Q: What does r2SCAN+rVV10//rev-vdW-DF2 give for SiH$_2$I$_2$* scission to SiH$_2$I* + I* on Si-terminated NiSi$_2$ (111) precovered by 6.1 I nm⁻² (surface cell area 1.15 nm²) (remark: not checked against measurements)?
A: The reaction energy (each species adsorbed separately) is -0.11 eV.

Task: estimate the DFT-HSE06 result for a potassium substitutional on calcium in alpha-CaF$_2$.
Answer: distance from the K atom to its nearest neighbour, F (charge +1) 2.50 Å, displacement of the K atom from the lattice site (charge +1) 0.08 Å, distance from the K atom to its nearest neighbour, F (charge 0) 2.51 Å and displacement of the K atom from the lattice site (charge 0) 0.05 Å

Q: What does DFT-HSE06 give for Fe on Ga's site next to a vacancy of N in wurtzite GaN (P63mc) (net spin 4 μB at charge +2 and 5 μB at charge +1) (remark: such values missed their lab check)?
A: The emission width at 0 K (electron capture at charge +2) is 0.39 eV.

Task: estimate the DFT-r2SCAN result for (111) cleavage of cubic LiF (Fm$\bar{3}$m) (cleavage between adjacent Li and F planes spaced 1.15 Å apart) (remark: may depend on the slab's thickness).
Answer: rigid separation energy (rigidly separated, far apart) 10.053 J/m²

Task: estimate the optB86b-vdW on r2SCAN geometries result for bismuth diffusing by the vacancy mechanism in hexagonal V$_2$AlC (P6$_3$/mmc) (substitutional on the Al site, paired with V_Al) (remark: the same calculation in r2SCAN missed its lab check; may not be converged with the cell's size; diffusion in real samples may be far faster).
Answer: activation energy of diffusion with equilibrium vacancies (against bulk Al) 3.09 eV

Q: What does r2SCAN+rVV10 give for the reaction NH3(g) + CH3* → NH2* + CH4(g) (exchange with a surface group; the molecule's H atom bonds to the surface group's C atom, and the rest of the molecule stays on the surface) at a surface Al atom next to Ga on otherwise H-terminated GaN(0001) (H on 3 of every 4 surface atoms, including a neighbouring Ga, 1.05 nm² slab cell) (remark: not checked against measurements)?
A: The activation barrier (from the adsorbed state) is 1.21 eV, the transition-state energy (relative to the separated reactants) is -0.79 eV and the reverse barrier (from the adsorbed products) is 0.65 eV.

Task: estimate the rev-vdW-DF2 result for the reaction WCl$_5$* → WCl$_4$* + Cl* on Si-terminated tetragonal WSi$_2$(112) precovered with 4.8 CH$_3$ per nm² (surface cell area 1.24 nm²) (remark: this method missed its lab check on clean surfaces' barriers; the surface itself rearranges; the layer rearranges into a higher form than its reference, and a lower one may exist; getting through the layer probably has a higher barrier; it binds differently on the clean surface).
Answer: energy of the transition state less that on the clean surface, both relative to the gas 2.97 eV

Q: What does DFT-r2SCAN give for an O atom (bonded to 3 Ga; 3.17 Å from the defect) at an O vacancy with two H 3.9 and 4.1 Å away (charge 0; as two H on metals; the missing O was bonded to 3 Ga; the metals nearest to the vacant site are Ga at 2.1 Å, Ga at 2.1 Å, Ga at 2.8 Å, Ga at 2.9 Å and Ga at 2.9 Å) in non-crystalline In-Ga oxide of metal composition In:Ga = 1:5 (remark: not checked against measurements; a learned potential made the glass; includes a lasting rearrangement of the glass; with the core hole its sign may differ)?
A: The initial-state O 1s binding-energy shift (relative to its element's mean in the defect-free film) is 0.99 eV and the initial-state O 1s binding-energy shift (relative to the same atom without the defect) is 0.05 eV.

Task: estimate the rev-vdW-DF2 result for AlCl₂F/D0_23-ZrAl₃(110) (Al-terminated) (remark: this method missed its lab check).
Answer: adsorption energy (negative if bound) -2.31 eV and formation energy (against Al(s), HCl(g), HF(g) and H2(g)) -5.56 eV

Task: estimate the harmonic transition-state theory on optB88-vdW//rev-vdW-DF2 result for MoO$_2$Cl$_2$* → MoO$_2$Cl* + Cl* on Mo(110) already carrying 14.3 × 10¹⁴ Al adatoms/cm² (surface cell area 1.12 nm²) (remark: the same calculation in rev-vdW-DF2 missed its lab check on clean surfaces' barriers; may be too fast, as any rise to the separated fragments isn't counted).
Answer: log10 of the reaction probability per collision from the gas (300 °C) 0.0

Q: What does LAK on r2SCAN geometries give for an O atom (bonded to 3 In; 3.88 Å from the defect) at an O vacancy (charge +2; the missing O was bonded to 2 In and 2 Zn; nearest metals Zn at 2.3 Å, In at 2.4 Å, In at 2.4 Å, Zn at 2.7 Å and In at 3.8 Å) in non-crystalline In-Zn oxide of metal composition In:Zn = 5:1 (remark: such values missed their lab check; a learned potential made the glass)?
A: The quadrupole coupling C_Q of ¹⁷O is 2.92 MHz.

Q: What does G0W0@ωB97X-D3(BJ)//ωB97X-D3(BJ) give for gaseous NbF4 (name: niobium tetrafluoride) (remark: not checked against measurements)?
A: The binding energy of occupied level 7 (counted from the highest, with levels of like energy grouped) is 36.2 eV and the binding energy of occupied level 8 (counted from the highest, with levels of like energy grouped) is 36.9 eV.

Task: estimate the DFT-HSE06 result for Si on Hf's site near the interface of monoclinic HfO2(001) on amorphous SiO2 (3.9 Å into the monoclinic HfO2 from interface 1, at a site bonded to 7 O, Fermi level at the VBM of monoclinic HfO2, against Si and hcp Hf) (remark: one site in one model; a hybrid's energy for a metal is a doubtful reference; not checked against measurements).
Answer: formation energy (charge 0) 4.10 eV, formation energy (charge -1) 9.09 eV and formation energy (charge -2) 13.95 eV

Task: estimate the harmonic transition-state theory on optB88-vdW//rev-vdW-DF2 result for the elementary step Ir(CH$_2$CHCH$_2$)(CO)$_3$* → Ir(CH$_2$CHCH)(CO)$_3$* + H* on NH-covered Ir(211) with 7.7 preadsorbed NH per nm² (surface cell area 1.82 nm²) (remark: the same calculation in rev-vdW-DF2 missed its lab check on clean surfaces' barriers; an adsorbed state may be short-lived; it may split as it lands; the barrier may be far too high, as the path may not begin at the reactant's lowest pose; the barrier may be far too high, as the top wasn't joined to the reactant; no saddle, as the path falls straight to the products; may be too fast, as any rise to the separated fragments isn't counted; further bonds break past the saddle).
Answer: log10 of the forward rate constant in s⁻¹ (200 °C) 1.3, log10 of the forward rate constant in s⁻¹ (300 °C) 3.4 and log10 of the forward rate constant in s⁻¹ (400 °C) 4.8

Q: What does ωB97M-V/C-PCM//B3LYP-D4 give for the aqueous cleavage of the Si-O bond of Si(CH2CH2CF3)(CH3)2-OSiH3 (a cluster model of a silylated oxide or low-k film) by H3PO4 (3 further explicit waters, etchant at 1 mol/L, direct path with no adduct) (remark: this method missed its lab check)?
A: The Gibbs energy barrier at 25 °C (largest rise from the reactants or any minimum reached first) is 111.0 kJ/mol and the log10 of the Eyring rate per bond in s⁻¹ (25 °C, 1 mol/L of etchant) is -6.7.

Q: What does DFT-PBEsol give for NaCl-type GaN with 12.5% Mg and 4.17% W substitution on the cation sublattice (relaxed lattice parameters and positions (zero stress), one Ga$_{40}$Mg$_6$W$_2$N$_{48}$ SQS, no configurational averaging) (remark: the same calculation in r2SCAN+rVV10 missed its lab check)?
A: The energy relative to the wurtzite phase is 590.7 meV per formula unit.

Q: What does r2SCAN+rVV10 give for layered hexagonal (held flat) Al0.75Sc0.25N with Si on 6.25% of the cation sites and compensating vacancies on 2.08% of the cation sites (clamped to the wurtzite phase's (0001) plane at -3% biaxial strain, one quasi-random Al32Sc12Si3N48 cell)?
A: The mean Bader charge of Al is 2.51 e, the mean Bader charge of Sc is 1.85 e, the mean Bader charge of Si is 3.16 e and the mean Bader charge of N is -2.33 e.

Task: estimate the r2SCAN+rVV10 result for a ZrSe$_2$ monolayer capped by SnSSe (S-Sn-Se from the bottom), with the cap layer shifted 5/12 of the long in-plane cell diagonal from AbC CbA stacking (site labels read bottom to top with capitals for anions, layers strained to one common lattice, AbC AcB stacking at 1/3) (remark: not checked against measurements).
Answer: energy relative to AbC AcB stacking 10.80 meV per unit cell, interlayer spacing between the facing atomic planes 3.123 Å and electrostatic potential step (vacuum above minus below) 317.7 mV

Task: estimate the DFT-r2SCAN result for an O atom (bonded to 1 Ga and 3 Zn; 2.94 Å from the defect) at an O vacancy holding two H (charge +2; as one H on metal and a hydroxyl; the missing O was bonded to 4 Zn; nearest metals Zn at 1.9 Å, Zn at 2.0 Å, Zn at 2.4 Å, Zn at 2.7 Å and Zn at 3.5 Å) in non-crystalline Ga-Zn oxide of metal composition Ga:Zn = 1:5 (remark: not checked against measurements; a learned potential made the glass; without the cell's charged background, about 0.2 eV higher per unit of positive charge; with the core hole its sign may differ).
Answer: initial-state O 1s binding-energy shift (relative to its element's mean in the defect-free film) 0.42 eV and initial-state O 1s binding-energy shift (relative to the same atom without the defect) 0.02 eV

Q: What does DFT-r2SCAN give for Mn on Ga's site in GaAl3P4 (P-43m) (an ordered alloy)?
A: The distance from the Mn atom to its nearest neighbour, P (charge +1) is 2.33 Å, the displacement of the Mn atom from the lattice site (charge +1) is 0.04 Å, the distance from the Mn atom to its nearest neighbour, P (charge 0) is 2.38 Å, the displacement of the Mn atom from the lattice site (charge 0) is 0.00 Å, the distance from the Mn atom to its nearest neighbour, P (charge -1) is 2.42 Å and the displacement of the Mn atom from the lattice site (charge -1) is 0.01 Å.

Q: What does LAK on r2SCAN geometries give for an O atom (bonded to 2 In and 2 Ga; 3.87 Å from the defect) at interstitial H (charge +1; as a hydroxyl; nearest metals Ga at 2.2 Å, In at 2.6 Å, In at 3.0 Å, Ga at 3.1 Å and In at 3.2 Å) in non-crystalline In-Ga oxide of metal composition In:Ga = 3:1 (remark: such values missed their lab check; a learned potential made the glass)?
A: The quadrupole coupling C_Q of ¹⁷O is -2.12 MHz.

Q: What does TASK on r2SCAN geometries give for anatase TiO2 (I41/amd) with Cl on 3.12% of the O sites (1.8×10²¹ cm⁻³) (periodic array of neutral dopants, at the undoped r2SCAN lattice, site symmetry m, no spin-orbit coupling) (remark: not checked against measurements; the Fermi level is uncertain)?
A: The Fermi level above the conduction band edge is 0.410 eV.

Task: estimate the DFT-r2SCAN result for a Zn atom (bonded to 4 O at 1.92 to 2.02 Å) (the lower in coupling of 2 such) in non-crystalline In-Zn oxide of metal composition In:Zn = 1:5 (defect-free quenched configuration #5) (remark: such values missed their lab check; a learned potential made the glass).
Answer: quadrupole coupling C_Q of ⁶⁷Zn -17.8 MHz and field-gradient asymmetry η 0.76

Task: estimate the DFT-r2SCAN result for substitutional Sb on the Ta site in amorphous Ta$_{50}$N$_{32}$O$_{18}$ (sample mean, one value per site) (remark: not checked against measurements; a learned potential made the glass; some hops differ from the host atom's; sites were chosen for an easy hop of the host's atom).
Answer: binding energy to a neighbouring Ta vacancy (positive if they attract) 0.17 eV

Q: What does DFT-r2SCAN give for a Ge DB backed by three Ge atoms near the Ge(001)/Al$_2$O$_3$ interface (0.7 Å into the Ge from interface 1, the upper (001) face of Ge against Al2O3, total charge 0, reaction: Ge-H + H′2 → Ge-H′ + HH′) (remark: one path at one site in one model; an end point may not be fully relaxed; the path dips below its start; not checked against measurements)?
A: The reaction energy (final less initial state) is 0.00 eV.

Q: What does r2SCAN+rVV10//rev-vdW-DF2 give for the surface dissociation step SiH$_3$F* + * → SiH$_3$* + F* on Co/Si-terminated CoSi$_2$(110) (remark: the same calculation in rev-vdW-DF2 missed its lab check; it probably has a faster way to split; only an estimate, as no saddle converged; a reactant or product has no intact minimum)?
A: The energy of the transition state relative to the gas-phase reactant is -0.28 eV.

Q: What does r2SCAN+rVV10 give for the reaction Ga(NH2)2* + F* + NH3(g) → Ga(NH2)3* + HF(g) at a top Ga atom (originally bonded to 3 F and 2 O) on fluorinated β-Ga$_2$O$_3$ (010) surface with an F coverage of 11.6 nm⁻² (1.37 nm² surface cell) (remark: not checked against measurements; a state may be metastable; the surface is metastable, as it has a lower form)?
A: The reaction energy of the ligand's uptake is 0.56 eV.

Task: estimate the LAK on r2SCAN geometries result for a Zn atom (bonded to 3 O and 1 H; to 5 O without the defect; 1.72 Å from the defect) at an O vacancy holding one H (charge +1; as H on metal; the missing O was bonded to 1 Ga and 3 Zn; nearest metals Zn at 1.7 Å, Zn at 2.3 Å, Zn at 2.5 Å, Zn at 2.6 Å and Ga at 3.3 Å) in non-crystalline Ga-Zn oxide of metal composition Ga:Zn = 1:2 (remark: such values missed their lab check; a learned potential made the glass; includes a lasting rearrangement of the glass).
Answer: quadrupole coupling C_Q of ⁶⁷Zn 7.1 MHz

Task: estimate the r2SCAN+rVV10 result for the ligand transfer F* + AlCl(CH3)2 → Cl* + AlF(CH3)2, which hands Cl to a top Ga atom (originally bonded to 5 F; already with 1 Cl in place of as many F) on GaF3(01-12) at its fivefold site (2.01 nm² cell) (remark: this method missed its lab check on barriers; a higher saddle may lie on the way; no saddle was found; other bonds change too; the ligand ends on another atom).
Answer: activation barrier (from the start of the path) 1.81 eV

Task: estimate the optB88-vdW//rev-vdW-DF2 result for CC(O)CHC(O)O adsorbed on Rh(100) (remark: the same calculation in rev-vdW-DF2 missed its lab check).
Answer: formation energy (against CH4(g), H2O(g) and H2(g)) 5.07 eV

Task: estimate the BEEF-vdW on rev-vdW-DF2 geometries result for an ordered monolayer of the carboxylic acid C12H22O2 (R-COOH → RCOO* + ½ H2, R = undec-10-enyl) on clean Co(0001) (3.81 molecules per square nanometre, with 1 in the computational cell) (remark: this kind of calculation missed its lab check; such changes were mostly too negative).
Answer: change in work function on coating -0.95 eV

Task: estimate the r2SCAN ΔSCF result for a bismuth substitutional next to a hydrogen interstitial in Ge-I (at the measured lattice, charge 0, atom: Bi with 4 Ge at 2.69 to 3.02 Å, part of the defect) (remark: such values missed their lab check, which had only other elements; one k-point can split like atoms by about 0.3 eV; the frozen core may make Bi's shifts too large).
Answer: core-level Bi 4f binding-energy shift (relative to Bi on Ge's site at charge +1) -0.67 eV, initial-state part of the Bi 4f shift (relative to Bi on Ge's site at charge +1) -0.67 eV and final-state (screening) part of the Bi 4f shift (relative to Bi on Ge's site at charge +1) 0.00 eV